First-principles data

* B1 niobium carbide, DFT-r2SCAN optimised crystal structure: LAK ρ₀λ product (constant mean free path approximation) 7.16 ×10⁻¹⁶ Ω m²